Formula; System; Functional; Remark; Result
interstitial boron just below the Al/Sc-terminated (111) surface of Al3Sc; areal boron concentration 1.1 nm⁻², lowest-energy configuration with the atom in the first 2.15 Å below the surface; rev-vdW-DF2; "this method missed its lab check on pure metals; a host atom moved far off its site"; "E_abs(B) vs. BH3(g) − 3/2 H2(g) (exothermic if < 0) -0.45 eV; energy with respect to surface-adsorbed B -0.08 eV"
subsurface interstitial O under the Si-terminated tetragonal WSi2(112) surface; 1.2 O atoms/nm², most stable site up to 2.15 Å deep; RPBE on rescaled rev-vdW-DF2 geometries; "the same calculation in rev-vdW-DF2 missed its lab check on pure metals; a host atom moved far off its site"; "O incorporation energy referenced to gaseous H2O minus H2 (negative means exothermic) 2.28 eV; energy with respect to surface-adsorbed O 2.95 eV"